Crystal & Case & Functional & Remark & Mixing energy relative to isostructural TiSSe and SnSSe sheets [meV atom⁻¹] \\
\hline
Ti2SnS3Se3 & sheet & rev-vdW-DF2 & doubtful: the cell and its end members may not have kept one structure & 64.70 \\